Simulation summary

When the cubic GaRhMg2 (211) surface (space group Fm-3m) is calculated with r2SCAN+rVV10, the work function φ is 3.74 eV.

We ran DFT-r2SCAN on LaPd5Cu2 (space group I4/mmm) and found that its total magnetic moment per atom is 0.00 μ_B/atom.